Calculated properties

Sr-Pt-Sn compound SrPt2Sn2 (P21/m)
functional: r2SCAN
imaginary part of the interband dielectric function at 0.5 eV: 51
imaginary part of the interband dielectric function at 0.75 eV: 54
imaginary part of the interband dielectric function at 1 eV: 39
imaginary part of the interband dielectric function at 1.25 eV: 33
imaginary part of the interband dielectric function at 1.5 eV: 27
imaginary part of the interband dielectric function at 2 eV: 15

ordered Hf0.5Ti0.5As (P-6m2)
functional: r2SCAN
imaginary part of the interband dielectric function at 0.5 eV: 57
imaginary part of the interband dielectric function at 0.75 eV: 45
imaginary part of the interband dielectric function at 1 eV: 37
imaginary part of the interband dielectric function at 1.25 eV: 33
imaginary part of the interband dielectric function at 1.5 eV: 24
imaginary part of the interband dielectric function at 2 eV: 15

Ni-Al compound Ni5Al3 (Pbam)
functional: r2SCAN
imaginary part of the interband dielectric function at 3 eV: 7.5
imaginary part of the interband dielectric function at 5 eV: 11

indium telluride In3Te (R-3m)
functional: r2SCAN+rVV10
imaginary part of the interband dielectric function at 0.5 eV: 40
imaginary part of the interband dielectric function at 0.75 eV: 39
imaginary part of the interband dielectric function at 1 eV: 47
imaginary part of the interband dielectric function at 1.25 eV: 37
imaginary part of the interband dielectric function at 1.5 eV: 33
imaginary part of the interband dielectric function at 2 eV: 25

lanthanum platinum tin boride La2Pt6SnB (R-3m)
functional: r2SCAN
imaginary part of the interband dielectric function at 3 eV: 10
imaginary part of the interband dielectric function at 5 eV: 8.2

copper rhodium sulfide Cu3Rh3S8 (R-3m)
functional: r2SCAN
imaginary part of the interband dielectric function at 0.5 eV: 42
imaginary part of the interband dielectric function at 0.75 eV: 18
imaginary part of the interband dielectric function at 1 eV: 7.5
imaginary part of the interband dielectric function at 1.25 eV: 10
imaginary part of the interband dielectric function at 1.5 eV: 11
imaginary part of the interband dielectric function at 2 eV: 11

Ca2RhGa12 (P4/mmm)
functional: r2SCAN
imaginary part of the interband dielectric function at 0.5 eV: 48
imaginary part of the interband dielectric function at 0.75 eV: 41
imaginary part of the interband dielectric function at 1 eV: 34
imaginary part of the interband dielectric function at 1.25 eV: 29
imaginary part of the interband dielectric function at 1.5 eV: 27
imaginary part of the interband dielectric function at 2 eV: 28

ScHfPtZn (F-43m)
functional: r2SCAN
imaginary part of the interband dielectric function at 3 eV: 10
imaginary part of the interband dielectric function at 5 eV: 12

Pd-Pt-Zn compound PdPtZn (Cm)
functional: r2SCAN
imaginary part of the interband dielectric function at 3 eV: 10
imaginary part of the interband dielectric function at 5 eV: 5.6

YPTe (Pnma)
functional: r2SCAN
imaginary part of the interband dielectric function at 0.5 eV: 11
imaginary part of the interband dielectric function at 0.75 eV: 6.4
imaginary part of the interband dielectric function at 1 eV: 4.3
imaginary part of the interband dielectric function at 1.25 eV: 6.0
imaginary part of the interband dielectric function at 1.5 eV: 5.9
imaginary part of the interband dielectric function at 2 eV: 10

Y-Pd-Pt-Sn compound Y3Pd2PtSn3 (P-62m)
functional: r2SCAN
imaginary part of the interband dielectric function at 0.5 eV: 10
imaginary part of the interband dielectric function at 0.75 eV: 5.4
imaginary part of the interband dielectric function at 1 eV: 13
imaginary part of the interband dielectric function at 1.25 eV: 26
imaginary part of the interband dielectric function at 1.5 eV: 39
imaginary part of the interband dielectric function at 2 eV: 17

Au5Ga (P21/m)
functional: r2SCAN
imaginary part of the interband dielectric function at 3 eV: 7.5
imaginary part of the interband dielectric function at 5 eV: 5.4

Ir-Pd-Pt compound IrPd4Pt4 (I4/mmm)
functional: r2SCAN
imaginary part of the interband dielectric function at 3 eV: 12
imaginary part of the interband dielectric function at 5 eV: 4.5

copper gallium silicide Cu15Ga4Si (P4/mmm)
functional: r2SCAN
imaginary part of the interband dielectric function at 0.5 eV: 55
imaginary part of the interband dielectric function at 0.75 eV: 30
imaginary part of the interband dielectric function at 1 eV: 9.8
imaginary part of the interband dielectric function at 1.25 eV: 6.5
imaginary part of the interband dielectric function at 1.5 eV: 8.2
imaginary part of the interband dielectric function at 2 eV: 12

calcium copper germanide Ca2CuGe3 (Pmm2)
functional: r2SCAN
imaginary part of the interband dielectric function at 0.5 eV: 17
imaginary part of the interband dielectric function at 0.75 eV: 18
imaginary part of the interband dielectric function at 1 eV: 13
imaginary part of the interband dielectric function at 1.25 eV: 16
imaginary part of the interband dielectric function at 1.5 eV: 9.1
imaginary part of the interband dielectric function at 2 eV: 17

barium gold aluminum germanide Ba2Au3Al4Ge (P-4m2)
functional: r2SCAN
imaginary part of the interband dielectric function at 3 eV: 11
imaginary part of the interband dielectric function at 5 eV: 5.5